compound, space group, case, method, density of states within about 0.2 eV of the Fermi level [states/eV per atom]
PbAgBi, P6_3mc, same cell size and shape as CdAgBi, SCAN, 0.320